Computed values

1. Pt3Si2 (Cmcm): PBEsol polycrystalline transverse sound velocity 2.131 km/s, Θ_D (elastic) 291.1 K